First-principles data

We ran LDA on ordered Y2S2Te0.5Se0.5 (C2/m) and found that its formation enthalpy is -2.07 eV per atom.